At the r2SCAN level, S substituting for Se in SrCuSeF (P4/nmm) (1 in 8) shows an a of 4.039 angstrom, a unit-cell edge length c of 8.815 angstrom, an average nearest-neighbor distance at the 4-coordinate dopant site of 2.382 angstrom and a change in average atomic volume of -0.874 %.